Computed values

PBEsol predicts that orthorhombic ordered Hf0.5Ti0.5C (Pmmn, no. 59) has a formation energy of -0.92 eV/atom.
PBEsol+D3(BJ) gives tetragonal SnCaN2 (I-42d, no. 122) (remark: doubtful: it includes the strain energy of another functional's geometry) a formation energy of -0.66 eV/atom.
MACE-MPA-0 (machine-learned potential) predicts that rhombohedral Ga2Bi2SrO7 (R32, no. 155) has a formation energy of -1.91 eV/atom.
r2SCAN predicts that hexagonal In3Cu3Pd2 (P-62m, no. 189) has a formation energy of -0.19 eV/atom.